Calculated properties

| Formula | Space group | Functional | Remark | Result | lab value |
|---|---|---|---|---|---|
| Cs3PO4 | R3 | r2SCAN | - | volume per atom 23 Å3/atom | - |
| PbPtF8 (lead platinum fluoride) | C2 | r2SCAN | - | heat of formation -1.7 eV per atom | - |
| ScMo3B4 (scandium molybdenum boride) | Amm2 | r2SCAN | - | calculated band gap Eg 0.0 eV | - |
| α-SnTe | - | r2SCAN+rVV10 | - | mass per unit volume 6.40 g cm⁻³; formation energy ΔEcp relative to the most competing phases -56 meV atom⁻¹; cohesive energy of the solid 3.27 eV per atom | SnTe (Fm-3m): cohesive energy = 568 kJ/mol (heats of formation); SnTe (β, cubic, Fm-3m): density = 6.445 g/cm³ |
| BiAsO4 | I41/amd | r2SCAN | - | electron DOS mass 4.18 m_0; minimum directional electron effective mass 1.08 m_0; maximum directional electron effective mass 2.20 m_0; vertical energy gap from the conduction band edge to the next band up 0.16 eV; hole DOS mass 3.40 m_0; lowest hole effective mass in any crystal direction 0.67 m_0 | - |
| Cs2PuCl6 (cesium plutonium chloride) | P-3m1 | r2SCAN+rVV10 | - | site magnetic moment (max.) 3.85 μB; Js 0.16 T; energy of the lowest non-ferromagnetic order relative to the ferromagnetic state 1 meV per magnetic atom | - |
| KCO2(NO3) | P1 | r2SCAN | without LO-TO splitting | ω_max(Γ) 2381 cm-1 | - |
| Lu5Ir2 | C2/c | r2SCAN | - | total magnetic moment per atom 0.0 μ_B/atom | - |
| NaLiI2 (sodium lithium iodide) | I-42d | r2SCAN | - | total (electronic + ionic) dielectric constant 4 | - |
| Li7Mn2O6F3 | P-31m | a learned potential, quasi-harmonic to first order, on a structure that the potential relaxed and DFT didn't | - | MLIP-predicted CLTE at room temperature, averaged over the three axes 19.8 ppm/K; thermodynamic Grüneisen parameter at room temperature computed with a machine-learned interatomic potential 1.58; thermal pressure coefficient at room temperature from a machine-learning potential 6.04 MPa/K; MLIP-predicted coefficient of thermal expansion αa at room temperature 17.1 ppm/K; αb (300 K, MLIP) 17.1 ppm/K; αc (300 K, MLIP) 25.3 ppm/K | - |
| β-Y2Si2O7 | - | HSE06 | - | calculated smallest direct band-gap energy Eg,dir 6.59 eV | - |
| YGaGeO5 | Pbam | r2SCAN | - | volume per atom 11 Å3/atom | - |
| TlPb(CO3)F | P-6m2 | r2SCAN | - | total magnetic moment per atom 0.0 μ_B/atom | - |
| Zr3GaH (zirconium gallium hydride) | Pm-3m | linear response in PBEsol | - | electron-phonon coupling constant λ 0.61 | - |
| Li3NbO4 (lithium niobium oxide) | I-42m | r2SCAN | without LO-TO splitting | ω_max(Γ) 815 cm-1 | - |
| InGeI4F2 | P3 | r2SCAN+rVV10 | - | mass per unit volume 4.61 g cm⁻³; formation energy ΔEcp relative to the most competing phases 95 meV atom⁻¹; cohesive energy of the solid 2.89 eV per atom | - |